formula  system  method  remark  thermochemical threshold at 0 K [eV]
gas-phase dissociative ionization e⁻ + MoCpCl(CO) → MoCl(CO) + Cp⁺ + 2 e⁻  -  r2SCAN-D4//ωB97X-D3(BJ)  not checked against measurements  11.88
the gas-phase dissociative electron attachment e⁻ + AlH(OSiH3) → AlH + SiH3O⁻  -  B2GP-PLYP-D3(BJ)//ωB97X-D3(BJ)  not checked against measurements  1.22
O-atom loss on electron ionization of gaseous ReO₂(NH₂) (products: ReO(NH₂)⁺ + O + 2 e⁻)  -  PBE0-D3(BJ)//ωB97X-D3(BJ)  not checked against measurements  14.94
gas-phase dissociative electron attachment e⁻ + CuCp(py) → Cu(py)⁻ (as loosely held pieces) + Cp  py: pyridine  B2GP-PLYP-D3(BJ)//ωB97X-D3(BJ)  not checked against measurements  2.65
the gas-phase ion-pair formation e⁻ + WH2F3 → WHF3⁺ + H⁻ + e⁻  -  B2GP-PLYP-D3(BJ)//ωB97X-D3(BJ)  not checked against measurements  10.18
dissociative electron capture by gaseous HfFCl₂ to give HfCl₂ + F⁻  -  ωB97M-V//ωB97X-D3(BJ)  not checked against measurements  3.31
the gas-phase dissociative ionization e⁻ + GeH2(OMe)2 → GeH2(OMe)⁺ + OCH3 + 2 e⁻  -  CCSD(T)//ωB97X-D3(BJ)  not checked against measurements  11.25
the gas-phase dissociative ionization e⁻ + Hf(CF3)Cl3 → Hf(CF3)Cl2⁺ (rearranged) + Cl + 2 e⁻  -  r2SCAN-D4//ωB97X-D3(BJ)  not checked against measurements  11.11
dissociative electron capture by gaseous TeH(SiH₃) to give Te(SiH₃) + H⁻  -  B2GP-PLYP-D3(BJ)//ωB97X-D3(BJ)  not checked against measurements  2.12
the gas-phase dissociative electron attachment e⁻ + AgMe → Ag + CH3⁻  -  B2GP-PLYP-D3(BJ)//ωB97X-D3(BJ)  not checked against measurements  1.83
H⁺ fragment ion production via e⁻ + AsH₂Cl → AsHCl + H⁺ + 2e⁻ in the gas phase  -  B2GP-PLYP-D3(BJ)//ωB97X-D3(BJ)  not checked against measurements  16.43
H⁺ fragment ion production via e⁻ + ZnH(SH) → Zn(SH) + H⁺ + 2e⁻ in the gas phase  -  B2GP-PLYP-D3(BJ)//ωB97X-D3(BJ)  not checked against measurements  16.81
dissociative electron capture by gaseous SiCl₂(OSiH₃) to give SiCl(OSiH₃) + Cl⁻  -  ωB97M-V//ωB97X-D3(BJ)  not checked against measurements  -0.96
gas-phase dissociative electron attachment e⁻ + CrO2HEt → CrO2H + C2H5⁻  -  CCSD(T)//ωB97X-D3(BJ)  not checked against measurements; some of this molecule's thresholds have a large triples correction  2.99
the gas-phase dissociative ionization e⁻ + CoH2Cl → CoHCl⁺ (rearranged) + H + 2 e⁻  -  ωB97M-V//ωB97X-D3(BJ)  not checked against measurements; unsure, as CCSD(T) disagrees; a ground state's spin is unsure; a species has a lower, rearranged form  9.17
gas-phase ion-pair formation e⁻ + Mg(vinyl)Cl → Mg(vinyl)⁺ + Cl⁻ + e⁻  -  r2SCAN-D4//ωB97X-D3(BJ)  not checked against measurements  8.04
gas-phase ion-pair formation e⁻ + Ru(chd)(CO) → Ru(CO)⁻ + chd⁺ + e⁻  chd: 1,3-cyclohexadiene  ωB97M-V//ωB97X-D3(BJ)  not checked against measurements  9.48
gas-phase electron-impact dissociative ionization e + Rh(CO)₃(NO) → Rh(CO)₃⁺ + NO + 2e  -  ωB97M-V//ωB97X-D3(BJ)  not checked against measurements; far from the other functionals  8.40
loss of neutral NC₄H₈ on electron ionization of gas-phase Si(NC₄H₈) to leave Si⁺ and 2 free electrons  ligand: pyrrolidino  r2SCAN-D4//ωB97X-D3(BJ)  not checked against measurements  12.02
CH₂CFCF₂⁻ + F fragmentation pathway of electron attachment to an isolated CF₃CF=CH₂ molecule  parent molecule: 2,3,3,3-tetrafluoropropene  PBE0-D3(BJ)//ωB97X-D3(BJ)  not checked against measurements  3.83
dissociative electron capture by gaseous SiHBr₂I to give SiHBr₂ + I⁻  -  B2GP-PLYP-D3(BJ)//ωB97X-D3(BJ)  not checked against measurements  0.13
gas-phase ion-pair formation e⁻ + Ir(MeCp)(C2H4)2 → Ir(C2H4)2⁺ + MeCp⁻ + e⁻  -  r2SCAN-D4//ωB97X-D3(BJ)  not checked against measurements; a ground state's spin is unsure  9.51
gas-phase dissociative electron attachment e⁻ + HfCl3(OSiMe3) → HfCl3 + OSiMe3⁻  -  ωB97M-V//ωB97X-D3(BJ)  not checked against measurements  3.29
O-atom loss on electron ionization of gaseous TiOF₂ (products: TiF₂⁺ + O + 2 e⁻)  -  ωB97M-V//ωB97X-D3(BJ)  not checked against measurements; unsure, as CCSD(T) disagrees  14.35
the gas-phase dissociative electron attachment e⁻ + HfF4(CO) → HfF4⁻ + CO  -  PBE0-D3(BJ)//ωB97X-D3(BJ)  not checked against measurements  -0.11
gas-phase ion-pair dissociation e⁻ + ZrCl₂I → ZrCl₂⁺ + I⁻ + e⁻  -  B2GP-PLYP-D3(BJ)//ωB97X-D3(BJ)  not checked against measurements  8.22
Cl⁺ fragment ion production via e⁻ + MoOCl₃ → MoOCl₂ + Cl⁺ + 2e⁻ in the gas phase  -  B2GP-PLYP-D3(BJ)//ωB97X-D3(BJ)  not checked against measurements  16.33
dissociative electron attachment to gas-phase TiOF yielding TiO⁻ + F  -  ωB97M-V//ωB97X-D3(BJ)  not checked against measurements  4.72
the gas-phase dissociative ionization e⁻ + FeCpH(CO)2 → FeH(CO)2 + Cp⁺ + 2 e⁻  -  ωB97M-V//ωB97X-D3(BJ)  not checked against measurements; the double hybrid and the other functionals disagree; a ground state's spin is unsure  12.27
dissociative electron capture by gaseous CdH₂ to give CdH + H⁻  -  PBE0-D3(BJ)//ωB97X-D3(BJ)  not checked against measurements  2.34
dissociative electron capture by gaseous MoH₂ to give MoH + H⁻  -  CCSD(T)//ωB97X-D3(BJ)  not checked against measurements  1.66
gas-phase dissociative ionization e⁻ + Sn(NHMe)4 → Sn(NHMe)3 + NHMe⁺ (rearranged) + 2 e⁻  -  PBE0-D3(BJ)//ωB97X-D3(BJ)  not checked against measurements  8.61